Calculated properties

Compound	Symmetry	Theory	Result	experiment
BiSbSe3	P21/c	HSE	calculated direct gap Eg^dir 1.33 eV; calculated band gap including spin-orbit coupling 1.12 eV	-
cubic NbIrSn	F-43m	HSE	calculated direct gap Eg^dir 1.80 eV; calculated band gap including spin-orbit coupling 1.24 eV	-
zinc-blende Ge0.5Si0.5	-	HSE	calculated direct gap Eg^dir 2.54 eV; calculated band gap including spin-orbit coupling 1.03 eV	Ge0.5Si0.5 (alloy, amorphous): optical gap 1.43 eV (film, hydrogenated a-Si,Ge:H, about 50 at.% Ge, magnetron sputtered, Tauc plot)
orthorhombic Hg4SnSe6	C222	HSE	calculated direct gap Eg^dir 0.70 eV; calculated band gap including spin-orbit coupling 0.58 eV	-
tetragonal Pb2TiO4	P42/mbc	HSE	calculated direct gap Eg^dir 2.80 eV; calculated band gap including spin-orbit coupling 2.58 eV	-
rhombohedral SnTe	R-3	HSE	calculated direct gap Eg^dir 0.90 eV	SnTe (NaCl type, Fm-3m): band gap 0.18 eV (300 K)
triclinic K3SbO4	P-1	HSE	calculated direct gap Eg^dir 4.16 eV; calculated band gap including spin-orbit coupling 4.10 eV	-
SrAu2F8	I-4	HSE	calculated direct gap Eg^dir 4.72 eV	-
RuZn2H6	R-3	HSE	calculated direct gap Eg^dir 4.34 eV; calculated band gap including spin-orbit coupling 3.86 eV	-
tetragonal ScVCo2Bi2	I-42d	HSE	calculated direct gap Eg^dir 1.24 eV	-
orthorhombic Ac3AlO6	Cmc21	HSE	calculated direct gap Eg^dir 5.15 eV; calculated band gap including spin-orbit coupling 5.05 eV	-
monoclinic BiRuS	Pc	HSE	calculated direct gap Eg^dir 1.29 eV; calculated band gap including spin-orbit coupling 0.89 eV	-
PbTi3(P2O7)4	R3	r2SCAN+U+rVV10	calculated direct gap Eg^dir 2.88 eV; calculated band gap including spin-orbit coupling 2.89 eV	-
rhombohedral LaMg3Sb3	R-3	HSE	calculated direct gap Eg^dir 1.76 eV; calculated band gap including spin-orbit coupling 0.97 eV	-
Na2MgHfTe4	P2/m	HSE	calculated direct gap Eg^dir 0.89 eV; calculated band gap including spin-orbit coupling 0.58 eV	-
cubic K2MoO4	Fd-3m	HSE	calculated direct gap Eg^dir 6.18 eV	-
cubic Sc3InO6	Ia-3	HSE	calculated direct gap Eg^dir 4.80 eV; calculated band gap including spin-orbit coupling 4.70 eV; theoretical density 4.72 g/cm3; decomposition energy (negative if stable) 20 meV per atom	-
monoclinic CaWO4	P2/c	HSE	calculated direct gap Eg^dir 5.15 eV; calculated band gap including spin-orbit coupling 4.95 eV	-
Cs2LuMg2ScSe6	P21/c	HSE	calculated direct gap Eg^dir 3.06 eV; calculated band gap including spin-orbit coupling 2.92 eV	-
monoclinic KBiO2	C2/c	HSE	calculated direct gap Eg^dir 2.87 eV; calculated band gap including spin-orbit coupling 2.83 eV; theoretical density 5.89 g/cm3; decomposition energy (negative if stable) -37 meV per atom	-
LaTa3W2MoS12	P3	HSE	calculated direct gap Eg^dir 0.55 eV; calculated band gap including spin-orbit coupling 0.50 eV	-
Rb3VO4	Pnma	HSE	calculated direct gap Eg^dir 5.52 eV; calculated band gap including spin-orbit coupling 5.50 eV	-
monoclinic LiCuAl2Se4	Pc	HSE	calculated direct gap Eg^dir 3.10 eV; calculated band gap including spin-orbit coupling 3.03 eV	-
tetragonal VWMn2Fe2AlSi	P-4m2	HSE	calculated direct gap Eg^dir 0.47 eV; calculated band gap including spin-orbit coupling 0.19 eV	-
rhombohedral LuYTe3	R3m	HSE06+D3	calculated direct gap Eg^dir 2.10 eV; calculated band gap including spin-orbit coupling 0.93 eV; theoretical density 6.80 g/cm3; decomposition energy (negative if stable) 92 meV per atom	-
triclinic Li4Mg3Zn9In4S20	P1	HSE	calculated direct gap Eg^dir 3.10 eV; calculated band gap including spin-orbit coupling 3.08 eV	-
rhombohedral ordered Ga0.75Al1.25O3	R3c	HSE	calculated direct gap Eg^dir 6.41 eV; calculated band gap including spin-orbit coupling 6.32 eV	-
tetragonal Y2Pd2O5	P42/m	HSE	calculated direct gap Eg^dir 3.16 eV; calculated band gap including spin-orbit coupling 2.98 eV	-
tetragonal Ba4Lu3HO7I2	I4mm	HSEsol	calculated direct gap Eg^dir 4.96 eV; theoretical density 7.00 g/cm3; decomposition energy (negative if stable) 40 meV per atom	-
triclinic Gd3CuO6	P-1	HSE	calculated direct gap Eg^dir 2.55 eV; theoretical density 7.82 g/cm3; decomposition energy (negative if stable) 41 meV per atom	-
MgB12H12	R-3	HSE	calculated direct gap Eg^dir 6.23 eV	-
tetragonal Ge11Si6	I-4	HSE	calculated direct gap Eg^dir 1.29 eV; calculated band gap including spin-orbit coupling 0.95 eV; theoretical density 4.33 g/cm3; decomposition energy (negative if stable) 11 meV per atom	-